## monoclinic Nb3 V1 W4 Zr4 in P2/m, No. 10
r2SCAN results
mean atomic volume: 18.8 A^3/atom

## tetragonal ordered LiMgAs₀.₅P₀.₅ in P4̄m2, No. 115, superlattice with a 1 + 1 repeat
MN12-L results
harmonic average of the effective mass of holes over crystal directions: 0.446 m_0

## cubic Mn1 O1 Zr3 in Pm3̄m, No. 221
revTPSS results
total magnetic moment per atom: 0.58 μB per atom

## monoclinic Mg2 Nb2 S7 in C2/m, No. 12
SevenNet-0 (machine-learned potential) results
remark: without LO-TO splitting
ω_max(Γ): 487 cm-1

## orthorhombic O4 Tl3 V1 in Imm2, No. 44
HISS results
calculated band gap Eg: 3.79 eV

## Cs2SiS3 in C2/m, -1.5% uniaxial strain along [010]
PBEsol results
remark: without LO-TO splitting
ω_max(Γ): 574 cm-1

## trigonal Cl6 Cs1 Sn1 Y1 in P312, No. 149, -1.5% equibiaxial strain in (0001)
DD-RSH-CAM results
calculated band gap Eg: 6.46 eV

## orthorhombic Mg1 Se3 Zn2 in Imm2, No. 44
PBEsol results
me*: 0.12 m_0

## Mg2Zn4S3Te3 in P3m1
r2SCAN results
minimum optical phonon frequency ω_min at the Γ point (imaginary modes negative): 27.60 cm-1
lattice thermal conductivity (κxx + κyy + κzz)/3 at 300 K: 5.378 W/(m K)
κ_lat ⊥ c at 300 K: 6.418 W/(m K)
direction-averaged lattice contribution to the thermal conductivity at 300 K with every element isotopically pure: 5.536 W/(m K)

## tetragonal Ag2 K1 Sb1 Se4 in I4̄2m, No. 121, -1% equibiaxial strain in (100)
MACE-MPA-0 (machine-learned potential) results
remark: without LO-TO splitting
ω_max(Γ): 214 cm-1

## monoclinic Ca2 P4 Sr1 Zn2 in C2/m, No. 12
MACE-MPA-0 (machine-learned potential) results
GH: 35.38 GPa
VRH Young's modulus: 88.59 GPa
highest zone-center phonon frequency of the computed cell: 396.1 cm-1
formation energy referenced to the C2/m phases of Sr₃Zn₂P₄ and Ca₃Zn₂P₄: 21.38 meV atom⁻¹
Poisson's ratio νH in the Hill approximation: 0.252
longitudinal wave speed cL in a polycrystal: 5.445 km s⁻¹

## hexagonal F6 In1 Th1 Tl1 in P6̄, No. 174
HSE06 results
remark: without LO-TO splitting
ω_max(Γ): 443 cm-1

## Ruddlesden-Popper Ba2SnO4 in I4/mmm, +0.8% biaxial strain in the (001) plane
rev-vdW-DF2 results
E(ε) − E(0): 1.080 meV atom⁻¹
average in-plane stress (tensile positive): 1.512 GPa

## tetragonal Ag1 As1 Li2 S4 in I4̄2m, No. 121
r2SCAN results
mean atomic volume: 20.8 A^3/atom

## tetragonal Ag2 In1 Sc3 in P4/mmm, No. 123
PET-MAD-S 1.6 (machine-learned potential) results
incompressibility: 71 GPa

## MgCdS2 in R3m
PBEsol on HSE06 bands + SOC results
remark: doubtful
300 K electron mobility averaged over x, y and z: 283.2 cm²/Vs
basal-plane component of the electron mobility tensor at 300 K: 287.1 cm²/Vs
mobility of electrons parallel to the c axis at T = 300 K: 275.4 cm²/Vs
μn (∥ strain plane, avg., 300 K): 287.1 cm²/Vs
μe at 300 K (⊥ strained plane): 275.4 cm²/Vs
directionally averaged hole mobility at 300 K: 19.49 cm²/Vs